When TiIrO4 in I-4m2 (+1% uniaxial strain along [110]) is calculated with PBE, the volume is 12.3 Å³ per atom.
We ran MACE-MPA-0 (machine-learned potential) on AuGaSeTe in P3m1 (at 2 GPa) and found that its volume is 27.7 Å³ per atom.
We ran PBEsol on hexagonal NiPdSi in P6₃/mmc, hexagonal and found that its volume is 12.2 Å³ per atom.
When orthorhombic Ru₃NbO₈ in Cmmm, orthorhombic (at 4 GPa) is calculated with PET-OMat-S (machine-learned potential), the volume is 10.9 Å³ per atom.
When hexagonal ZrNb₄C₂N₃ in P-6m2, hexagonal is calculated with PBEsol, the volume is 11.2 Å³ per atom.
When ZrTi3Si4 in Pm (+1% biaxial strain in the (001) plane) is calculated with PET-MAD-S 1.6 (machine-learned potential), the volume is 15.8 Å³ per atom.
We ran PET-OMat-S (machine-learned potential) on SnSi3 in P-4m2 (+0.75% uniaxial strain along [110]) and found that its volume is 23.9 Å³ per atom.
When tetragonal V₂ScYSi₄S₄ in I4mm, tetragonal (+1.6% biaxial strain in the (001) plane) is calculated with PBEsol, the volume is 15.9 Å³ per atom.